B4 ZnO, C-for-O substitution (C$_{O}$), charge 0, spin 1, about C1 symmetry, nucleus: C with 4 Zn at 2.01 to 2.05 Å, part of the defect and with the most spin by DD-PBE0 on HSE06 geometries → ¹³C Fermi contact term a 31.0 MHz, dipolar part of the ¹³C hyperfine interaction, (A∥ − A$_{iso}$)/2 -29.2 MHz, atomic spin population (Voronoi partitioning) 1.270 electrons
sapphire (Al$_2$O$_3$), pair made of H at an interstitial site and a C-for-Al substitution (H$_{i}$–C$_{Al}$), charge -1, spin 1/2, about C1 symmetry, nucleus: C with 1 H at 1.05 Å and 2 O at 1.40 to 1.42 Å, part of the defect and with the most spin by r2SCAN on HSE06 geometries (remark: this charge is never the stable one; in a test radical the isotropic part was over 25% off the all-electron value) → ¹³C Fermi contact term a 501 MHz, dipolar part of the ¹³C hyperfine interaction, (A∥ − A$_{iso}$)/2 80.6 MHz
beta-Si$_3$N$_4$ (#176), pair made of a C-for-Si substitution and a C-for-N substitution (C$_{Si}$–C$_{N}$), charge 0, spin 1/2, on the N site with 3 Si at a mean 1.73 Å, about Cs symmetry, nucleus: C with 1 C at 1.55 Å and 2 Si at 1.86 Å, part of the defect and with the most spin by PBEsol on HSE06 geometries → ¹³C Fermi contact term a 63.9 MHz, dipolar part of the ¹³C hyperfine interaction, (A∥ − A$_{iso}$)/2 63.7 MHz, atomic spin population (Voronoi partitioning) 0.677 electrons
4H-SiC (#186), pair made of a vacant C site and an O-for-C substitution (Va$_{C}$–O$_{C}$), 4H polytype, charge -1, spin 1/2, on the hexagonal site of C and the quasi-cubic site of C, about Cs symmetry, nucleus: C with 4 Si at 1.88 to 1.97 Å, 4.01 Å from the atom with the most spin, mean of 2 alike by DD-PBE0 on HSE06 geometries → ¹³C Fermi contact term a 36.3 MHz, dipolar part of the ¹³C hyperfine interaction, (A∥ − A$_{iso}$)/2 2.48 MHz, atomic spin population (Voronoi partitioning) 0.036 electrons
cubic C (#227), Al at a substitutional site (Al$_{C}$), charge +1, spin 1, about C3v symmetry, nucleus: C with 4 C at 1.49 to 1.56 Å, 1.49 Å from the atom with the most spin, mean of 3 alike by PBEsol on HSE06 geometries (remark: probably depends on the cell's size) → ¹³C Fermi contact term a -2.57 MHz, dipolar part of the ¹³C hyperfine interaction, (A∥ − A$_{iso}$)/2 1.07 MHz, atomic spin population (Voronoi partitioning) 0.015 electrons
orthorhombic Si$_2$N$_2$O (#36), pair made of a C-for-N substitution and a C-for-N substitution (C$_{N}$–C$_{N}$), charge +1, spin 1/2, about C1 symmetry, nucleus: C with 3 Si at 1.84 to 1.86 Å, part of the defect, 2.68 Å from the atom with the most spin by DFT-HSE06 (remark: this charge is never the stable one) → ¹³C Fermi contact term a 10.2 MHz, dipolar part of the ¹³C hyperfine interaction, (A∥ − A$_{iso}$)/2 14.7 MHz, atomic spin population (Voronoi partitioning) 0.169 electrons, integrated s spin density inside the atomic PAW sphere 0.004 electrons, integrated p spin density inside the atomic PAW sphere 0.071 electrons
baddeleyite-type HfO$_2$, pair made of F at an interstitial site and a C-for-O substitution (F$_{i}$–C$_{O}$), charge 0, spin 1/2, on the O site with 3 Hf at a mean 2.08 Å, about C1 symmetry, nucleus: C with 1 O at 1.44 Å and 3 Hf at 2.21 to 2.53 Å, part of the defect and with the most spin by r2SCAN on HSE06 geometries (remark: a lower, rearranged state exists; in a test radical the isotropic part was over 25% off the all-electron value) → ¹³C Fermi contact term a 134 MHz, dipolar part of the ¹³C hyperfine interaction, (A∥ − A$_{iso}$)/2 65.6 MHz
β-Ga$_2$O$_3$ (#12), pair made of a vacant O site and a C-for-O substitution (Va$_{O}$–C$_{O}$), charge +1, spin 1/2, on the O site with 3 Ga at a mean 1.91 Å and the O site with 4 Ga at a mean 2.01 Å, about Cs symmetry, nucleus: C with 3 Ga at 1.91 to 1.94 Å, part of the defect and with the most spin by r2SCAN on HSE06 geometries (remark: this charge is never the stable one; in a test radical the isotropic part was over 25% off the all-electron value) → ¹³C Fermi contact term a 192 MHz, dipolar part of the ¹³C hyperfine interaction, (A∥ − A$_{iso}$)/2 70.5 MHz